Calculated properties

Crystal & Space group & System & Theory & Remark & Result & measured \\
\hline
BaLa2O2 & I4/mmm & - & DFT-PBEsol & - & DOS near E_F (about ±0.2 eV) 1.100 states/eV per atom & - \\
CoSi3Zr & Cmmm & - & r²SCAN+rVV10 & - & DOS near E_F (about ±0.2 eV) 0.292 states/eV per atom & - \\
Sn4HgSe5 & I4/m & - & DFT-PBEsol & - & DOS near E_F (about ±0.2 eV) 0.290 states/eV per atom & - \\
Rh & Fm-3m & +2.4% uniaxial strain along [111], other dimensions held & revTPSS & - & DOS near E_F (about ±0.2 eV) 1.335 states/eV per atom; average band velocity magnitude at E_F 5.946 10⁵ m/s; energy relative to the unstrained structure 13.63 meV/atom; tension-positive uniaxial stress 12.88 GPa & - \\
Ge2NiRu2 & P4/mbm & at 5 GPa & DFT-PBEsol & - & DOS near E_F (about ±0.2 eV) 0.797 states/eV per atom & - \\
La2Pd2Tl & P4/mbm & - & optB88-vdW & doubtful & DOS near E_F (about ±0.2 eV) 0.568 states/eV per atom & - \\
vanadium digermanide & P6_222 & - & DFT-r2SCAN & - & DOS near E_F (about ±0.2 eV) 0.595 states/eV per atom & - \\
CoHf4Zr & P4/mmm & -2.4% uniaxial strain along [001] & DFT-HSE06 & - & DOS near E_F (about ±0.2 eV) 0.756 states/eV per atom & - \\
NdIr2Cd & Pmma & on the lattice of NdCo2Cd & HSE12s & - & DOS near E_F (about ±0.2 eV) 0.449 states/eV per atom & - \\
Ga4PtRu3 & R-3m & - & DFT (LDA) & - & DOS near E_F (about ±0.2 eV) 0.329 states/eV per atom & - \\
Ga5Au2SnSb & Imm2 & - & DFT-PBEsol & - & DOS near E_F (about ±0.2 eV) 0.447 states/eV per atom & - \\
AlAs2In3N2 & Cm & - & vdW-DF-cx & - & DOS near E_F (about ±0.2 eV) 0.051 states/eV per atom & - \\
RuPd4IrSi3 & Amm2 & - & optB86b-vdW & - & DOS near E_F (about ±0.2 eV) 0.582 states/eV per atom & - \\
MgLaNi & C2/m & at 2 GPa & DFT-r2SCAN & - & DOS near E_F (about ±0.2 eV) 0.667 states/eV per atom & - \\
Ru2V3 & P4/mmm & -1% biaxial strain in the (110) plane & MVS & - & DOS near E_F (about ±0.2 eV) 1.072 states/eV per atom & - \\
Al6NiRh3 & Amm2 & at 4 GPa & BEEF-vdW & - & DOS near E_F (about ±0.2 eV) 0.443 states/eV per atom & - \\
AsBiGe2In2Sr4 & Pm & - & WC & - & DOS near E_F (about ±0.2 eV) 0.110 states/eV per atom & - \\
AsHfSc & P4/nmm & on the lattice of ScHfSb & WC & - & DOS near E_F (about ±0.2 eV) 0.896 states/eV per atom & - \\
D03 triiron silicide & - & - & DFT-r2SCAN & - & DOS near E_F (about ±0.2 eV) 0.724 states/eV per atom; average band velocity magnitude at E_F 4.052 10⁵ m/s; electron spin polarization in an energy window around E_F -43.60 %; second-order elastic constant C11 185.1 GPa; second-order elastic constant C12 170.6 GPa; second-order elastic constant C44 128.7 GPa & C11 = 232 GPa (single crystal, 293 K, ultrasonic), C12 = 156 GPa (single crystal, 293 K, ultrasonic), C44 = 135 GPa (single crystal, 293 K, ultrasonic) \\
Nb4Ta5 & I4/mmm & - & DFT-r2SCAN & - & DOS near E_F (about ±0.2 eV) 1.334 states/eV per atom & - \\
Mn3MoSe4 & P-43m & - & DFT-PBEsol & doubtful & DOS near E_F (about ±0.2 eV) 0.735 states/eV per atom; electron spin polarization in an energy window around E_F 46.38 %; maximum local spin moment 3.203 μ_B & - \\
B4InP5 & R3m & - & DFT-PBEsol & - & DOS near E_F (about ±0.2 eV) 0.164 states/eV per atom & - \\
L21 InNi2U & - & +3.6% biaxial strain in the (001) plane & DFT-PBEsol & - & DOS near E_F (about ±0.2 eV) 1.602 states/eV per atom; average band velocity magnitude at E_F 1.671 10⁵ m/s; energy relative to the unstrained structure 31.88 meV/atom; mean in-plane stress σ_∥ (positive = tensile) 8.488 GPa & - \\
MnSn2Zr6 & P-62m & at 4 GPa & DFT-HSE06 & - & DOS near E_F (about ±0.2 eV) 0.823 states/eV per atom & - \\
alpha′-CoFe & - & - & DFT-PBEsol & - & DOS near E_F (about ±0.2 eV) 0.825 states/eV per atom; average band velocity magnitude at E_F 3.618 10⁵ m/s; electron spin polarization in an energy window around E_F -62.20 %; maximum local spin moment 2.715 μ_B; magnetocrystalline anisotropy energy (positive for an easy axis) 0.000 meV/atom; magnetocrystalline anisotropy constant K (K > 0 for an easy axis) 0.000 MJ/m³ & ordered moment = 3.05 μB (ordered CsCl type, for Fe, approximate); Fe0.5Co0.5 (alloy): magnetic anisotropy constant = -0.0068 MJ/m³ (293 K, K1; composition in %) \\
NiTa3W2 & P4/mmm & +4.5% shear strain between [001] and [100] & DFT-r2SCAN & - & DOS near E_F (about ±0.2 eV) 0.881 states/eV per atom; energy relative to the unstrained structure 7.066 meV/atom; shear component of the stress tensor 3.197 GPa & - \\
CoHfNbSi2 & C2/m & -1.5% biaxial strain in the (010) plane & DFT-r2SCAN & - & DOS near E_F (about ±0.2 eV) 0.518 states/eV per atom; energy relative to the unstrained structure 6.730 meV/atom; mean in-plane stress σ_∥ (positive = tensile) -5.119 GPa & - \\
B2Hf3N & P-3m1 & +1.2% uniaxial strain along [0001] & rev-vdW-DF2 & - & DOS near E_F (about ±0.2 eV) 0.300 states/eV per atom & - \\
CuNi2Zr2 & C2/c & - & HISS & - & DOS near E_F (about ±0.2 eV) 0.458 states/eV per atom & - \\
AuTa4 & Fmmm & - & optB88-vdW & - & DOS near E_F (about ±0.2 eV) 0.968 states/eV per atom & - \\
B19 IrW & - & +2.4% uniaxial strain along [001], other dimensions held & DFT-HSE06 & - & DOS near E_F (about ±0.2 eV) 0.518 states/eV per atom; energy relative to the unstrained structure 16.91 meV/atom; tension-positive uniaxial stress 14.68 GPa & - \\
Fe5GaGeMn & Amm2 & +1.5% uniaxial strain along [010], other dimensions held & DFT-r2SCAN & - & DOS near E_F (about ±0.2 eV) 0.598 states/eV per atom; electron spin polarization in an energy window around E_F -30.08 %; maximum local spin moment 2.830 μ_B & - \\